First-principles data

DD-RSH-CAM run on cubic BN (F-43m), Pt dopant on a B site (remark: not converged with the cell's size; spin-orbit coupling matters here, and is left out; less sure for a partly filled d or f shell) finished: E(2-/3-) - E_VBM = 6.12 eV, E_CBM - E(2-/3-) = 0.42 eV
PBEsol on rescaled r2SCAN geometries run on hexagonal Si3Ti5 (P6_3/mcm), V_Si–C complex, C coordinated by 6 Ti, vacancy formation energy included, C from CH4 releasing H2, removed Si referenced to elemental Si (remark: not checked against measurements) finished: heat of solution without zero-point correction = 3.23 eV, solution energy E_sol with r²SCAN ZPE = 2.68 eV
RPBE//rev-vdW-DF2 run on the reaction HCOOH* + Cl* → HCOO* + HCl* on Mo(321) precovered with 7.2 Cl per nm², 1.11 nm² cell (remark: the barrier may be too high, as the path starts above the reactants' lowest state; the layer rearranges into a higher form than its reference, and a lower one may exist) finished: reverse barrier height, Eb,rev, from products at infinite separation on the surface = 0.98 eV
r2SCAN+rVV10 run on one Cs atom on free-standing monolayer 1H-MoS2 with Re in place of one Mo, at the transition state for passing through finished: normal distance to the central plane of the 2D layer = 0.00 Å, electrons lost by Cs according to Bader charge analysis = 0.61 e, Hirshfeld magnetic moment of Cs = 0.09 μB, total spin magnetic moment = 2 μB, nearest-neighbor Cs–Re distance = 2.46 Å, nearest-neighbor Cs–S distance = 2.73 Å
ωB97M-V/SMD//B3LYP-D4 with 12 explicit outer waters run on dissociation of aqueous [As(C2O4)(OH)(H2O)] into H⁺ and [As(C2O4)(OH)2]⁻, ligand, in any protonation state: oxalate (remark: this method missed its lab check; the method's mean absolute error on like measurements is 1.6 log units) finished: acidity constant pK_a at 25 °C = -2.2, standard Gibbs free energy of reaction at 25 °C = -12.3 kJ/mol
r2SCAN molecular dynamics run on bare W(110) surface, one impact of a neutral 25 eV Kr atom, normal impact, in-plane distance from the aim point 0.87 Å for outermost-layer W and 0.84 Å for W at depth 2.1 Å, sample at 0 K, depths referenced to the topmost host atom, negative outward (remark: one trajectory, not a mean) finished: kinetic energy of the target slab 1.3 fs into the simulation = 0.00 eV, kinetic energy of the target slab 9.8 fs into the simulation = 0.00 eV, kinetic energy of the target slab 18.4 fs into the simulation = 0.00 eV, kinetic energy of the target slab 27 fs into the simulation = 0.00 eV, kinetic energy of the target slab 36.2 fs into the simulation = 0.20 eV, kinetic energy of the target slab 42.9 fs into the simulation = 2.82 eV
r2SCAN+rVV10 run on C96H54 model of a-C:H at 36 at% H, reaction C=C + HCl → C(Cl)-CH of one molecule with one C=C bond, at one 1.34 Å bond picked for a low transition state, with the attacked C bonded to 3 C, and the double bond's other C to 1 H and 2 C at angles of 110° and 126° to the bond, before the molecule comes (remark: the glass is a bond-switching model) finished: Bader atomic charge Q of the attacked carbon centre = -0.16 e, atoms-in-molecules charge of the double bond's other C = 0.08 e
HISS run on interstitial C near the interface of amorphous SiO2 on amorphous InGaZnO4, 1.4 Å into the amorphous InGaZnO4 from interface 2, bonded to 1 Ga + 2 O at charge +2, bonded to 2 O + 1 Zn at charge 0 (remark: one site in one model; includes a wider rearrangement of the stack; the defect moves or rebonds away from this site; not converged with the cell's size; the same calculation in HSE06 missed its lab check) finished: effective U for charge state +1 = -1.84 eV
r2SCAN on r2SCAN+rVV10 geometries run on adsorbate-free (100) surface of Si0.5Ge0.5 with p(2×2)-ordered tilted dimers, surface Ge atom (bonded to 2 Si and Ge, and to Si of the adsorbate; 0.4 Å below the adsorbate-free surface's top heavy atom) beside reacted trisilylamine (split into SiH3 (on Ge) and H6NSi2 (on Si)), surface coverage 0.82 nm⁻² (remark: one random arrangement of the alloy; other products may be lower) finished: net Bader charge of the germanium atom in the ground state = -0.30 e, Bader charge on Ge in the core-hole state, including the charge of the hole = -0.95 e
PBEsol run on cubic Al3Sc (Pm-3m), randomly distributed H interstitials, 5.8 defects/100 lattice sites, MLIP-chosen starting site (remark: the interstitials may not be on their most stable site) finished: change in energy per interstitial if begun instead on the site that a DFT search chose = -0.04 eV
LAK on r2SCAN geometries run on amorphous multicomponent oxide with In, Ga and Zn cations in a mole ratio of 2:1:2, O atom (bonded to 1 In, 2 Ga and 1 Zn; 3.92 Å from the defect) at interstitial H (charge +1; as a hydroxyl; nearest metals Zn at 2.5 Å, Zn at 2.6 Å, In at 2.8 Å, In at 2.8 Å and In at 3.2 Å) (remark: such values missed their lab check; a learned potential made the glass; includes a lasting rearrangement of the glass) finished: ¹⁷O C_Q = 1.99 MHz
B3LYP-D4/C-PCM run on second transition state in the aqueous cleavage of the Si-H bond of Si-H at a corner of a ten-atom cage cut from silicon and capped with H, as on a (111) face (a cluster model of silicon) by F⁻ with NH4⁺, 3 further explicit waters, etchant at 1 mol/L, its parts already together, associative path; at this point: Si-H breaks and H transfer finished: Si–H distance to the leaving group = 2.170 Å, abs(ν_imag) = 1164 cm⁻¹